Calculated properties

PBE+U predicts that monoclinic Mn2K5RbO7 (Pc, #7) has a max. atomic spin moment m_s of 3.190 Bohr magnetons. PBE gives tetragonal InMn2NaTe4 (I-42m, #121) (uniaxial strain ∥ [110]: +3%) a max. atomic spin moment m_s of 4.139 Bohr magnetons, a ΔE vs. the undeformed cell of 2.130 meV per atom and a uniaxial stress (+ tensile, − compressive) of 0.694 GPa.